{"compound": "tetragonal Y5Cu3", "space_group": "P4/mmm", "method": "DFT (r2SCAN)", "⟨q_Bader⟩(Y) [e]": 1.12, "⟨q_Bader⟩(Cu) [e]": -1.86}
{"compound": "BaVTeO6", "space_group": "P-31c", "method": "DFT (r2SCAN)", "compression modulus [GPa]": 98}
{"compound": "triclinic C22H22N4", "space_group": "P-1", "method": "r2SCAN + SOC", "spin splitting ΔEVB [meV]": 0.00, "k-linear spin-splitting coefficient of the valence band [eV Å]": 0.00, "conduction-electron spin splitting [meV]": 0.00, "spin-splitting coefficient α for conduction electrons [eV Å]": 0.00}
{"compound": "monoclinic V2Ru5Ir", "space_group": "Cm", "method": "DFT (r2SCAN)", "minimum V–Ru interatomic distance [Å]": 2.59, "minimum V–Ir interatomic distance [Å]": 2.63}
{"compound": "Ra4TeSe3", "space_group": "Pmmm", "method": "r2SCAN+rVV10", "avg. Bader vol. (Ra) [Å³]": 33.8, "avg. Bader vol. (Te) [Å³]": 54.6, "avg. Bader vol. (Se) [Å³]": 46.8}
{"compound": "rhombohedral CuAl2Cr3S8", "space_group": "R3m", "method": "hybrid DFT (HSE06)", "theoretical energy band gap [eV]": 2.08}
{"compound": "orthorhombic SrMg2Ag3", "space_group": "Cmcm", "method": "DFT (r2SCAN)", "ε′(633 nm)": -16, "absorptive part ε2 of the complex permittivity for 633 nm light": 9.2}
{"compound": "orthorhombic Y3Ru2Ge7", "space_group": "Cmmm", "method": "DFT (r2SCAN)", "average imaginary part of the interband relative permittivity (800–2500 nm)": 39}
{"compound": "rhombohedral CsAg2BiCl6", "space_group": "R3", "method": "r2SCAN+rVV10", "theoretical minimum vertical band gap in the presence of SOC [eV]": 2.01}
{"compound": "trigonal CsFeCr2O8", "space_group": "P-3", "method": "r2SCAN+U", "main component Vzz of the EFG tensor at Cs [×10²¹ V/m²]": 1.31, "EFG asymmetry parameter η at the Cs site": 0.00, "modulus of the cesium nuclear quadrupole coupling e²Qq/h [MHz]": 0.109, "highest NQR transition frequency for Cs [MHz]": 0.023, "main component Vzz of the EFG tensor at Fe [×10²¹ V/m²]": -0.33, "EFG asymmetry parameter η at the Fe site": 0.03}
{"compound": "orthorhombic InB3O6", "space_group": "Ibam", "method": "DFT (r2SCAN)", "theoretical energy band gap [eV]": 3.07}
{"compound": "orthorhombic AgNiCo2F8", "space_group": "Cmmm", "method": "hybrid DFT (HSE06)", "theoretical energy band gap [eV]": 1.03}
{"compound": "Zn2GeSiN4", "space_group": "I-4", "method": "r2SCAN shifted to the HSE06 gap", "index of refraction at 589 nm for light polarized perpendicular to the c-axis": 2.23, "nc(589 nm)": 2.22}
{"compound": "tetragonal Ba2PdRuO6", "space_group": "I4/m", "method": "DFT (r2SCAN)", "⟨q_Bader⟩(Ba) [e]": 1.61, "⟨q_Bader⟩(Pd) [e]": 1.05, "⟨q_Bader⟩(Ru) [e]": 2.15, "⟨q_Bader⟩(O) [e]": -1.07}
{"compound": "monoclinic Y2Se2S", "space_group": "C2/m", "method": "r2SCAN+rVV10", "energy above the hull (EAH) [meV/atom]": 73, "cohesive energy per atom [eV/atom]": 5.64, "D_calc [g/cm³]": 4.34}
{"compound": "orthorhombic CaZrNi10", "space_group": "Pmmm", "method": "DFT (r2SCAN)", "electron occupation of the 4d subshell per zirconium atom": 3.0, "Zr 4d-band center vs. EF (occupied states) [eV]": -2.91, "electron occupation of the 3d subshell per nickel atom": 8.9, "Ni 3d-band center vs. EF (occupied states) [eV]": -2.03}
{"compound": "monoclinic YTiO3Br", "space_group": "C2/m", "method": "DFT (r2SCAN)", "hole eff. mass (11° from ab-plane normal) [m0]": 1.8, "hole effective mass along the b axis [m0]": 1.8, "hole effective mass mh* at 11° from [100] [m0]": 3.7}
{"compound": "orthorhombic La2RhIrSn4", "space_group": "Amm2", "method": "DFT (r2SCAN)", "DOS at EF [per eV per atom]": 0.44}
{"compound": "monoclinic Tc(SO4)2", "space_group": "C2/c", "method": "r2SCAN+rVV10", "separation of the two highest valence bands in the VBM spin channel [eV]": 0.04}
{"compound": "triclinic C20H14O10Zn", "space_group": "P-1", "method": "r2SCAN+rVV10", "minimum H–O interatomic distance [Å]": 0.99, "minimum H–C interatomic distance [Å]": 1.08, "minimum C–O interatomic distance [Å]": 1.23, "C–C nearest-neighbor distance [Å]": 1.36, "minimum Zn–O interatomic distance [Å]": 2.01}
{"compound": "orthorhombic TaSbO4", "space_group": "Cmc21", "method": "DFT (r2SCAN)", "minimum Ta–O interatomic distance [Å]": 1.86, "minimum Sb–O interatomic distance [Å]": 1.98}
{"compound": "orthorhombic Ti3NiC", "space_group": "Cmcm", "method": "DFT (r2SCAN)", "width of the hyperbolic region [eV]": 0.00, "average imaginary part of the interband relative permittivity (800–2500 nm)": 43}
{"compound": "K2MnU2Te6", "space_group": "C2/m", "method": "r2SCAN+rVV10", "⟨q_Bader⟩(K) [e]": 0.80, "⟨q_Bader⟩(Mn) [e]": 1.06, "⟨q_Bader⟩(U) [e]": 1.76, "⟨q_Bader⟩(Te) [e]": -1.03}
{"compound": "orthorhombic RuOBr2", "space_group": "Immm", "method": "r2SCAN+rVV10 shifted to the HSE06 gap", "refractive index na at 589 nm": 7.21, "refractive index for 589 nm light polarised parallel to the b-axis": 3.07, "nc(589 nm)": 2.99}
{"compound": "monoclinic PtAg2Au6", "space_group": "C2/m", "method": "DFT (r2SCAN)", "⟨q_Bader⟩(Pt) [e]": -0.12, "⟨q_Bader⟩(Ag) [e]": 0.25, "⟨q_Bader⟩(Au) [e]": -0.06}
{"compound": "monoclinic Ta5Mn", "space_group": "C2/m", "method": "DFT (r2SCAN)", "density of states at the Fermi energy including spin-orbit interaction [per eV per atom]": 0.93, "binding energy per atom relative to free atoms (SOC included) [eV/atom]": 6.79}
{"compound": "monoclinic Na5SiAs3", "space_group": "P21/c", "method": "r2SCAN shifted to the HSE06 gap", "theoretical excess of the optical onset over the energy gap [eV]": 0.12, "direct absorption onset at α = 10 μm⁻¹ [eV]": 2.26, "direct absorption coefficient at 589 nm [per μm]": 5.5, "theoretical maximum power conversion efficiency of a 0.5 μm thick solar cell from direct absorption [%]": 26.5}
{"compound": "Cu5Au2", "space_group": "C2/m", "method": "DFT (r2SCAN)", "⟨q_Bader⟩(Cu) [e]": 0.22, "⟨q_Bader⟩(Au) [e]": -0.54}
{"compound": "tetragonal YPd4In8", "space_group": "I4/mmm", "method": "DFT (r2SCAN)", "width of the hyperbolic region [eV]": 0.00, "average imaginary part of the interband relative permittivity (800–2500 nm)": 37}
{"compound": "Nb3Pt4Ga2", "space_group": "C2/m", "method": "DFT (r2SCAN)", "stiffness matrix element C46 [GPa]": -20.4}
{"compound": "Sc3Zr3FeTe2", "space_group": "P-62m", "method": "DFT (r2SCAN)", "Fe-site μ_spin magnitude (incl. SOC) [Bohr magnetons]": 1.96}
{"compound": "monoclinic KCuPO4·H2O", "space_group": "P21/c", "method": "r2SCAN+U", "mean local plus induced spin moment per Cu atom [Bohr magnetons]": 1}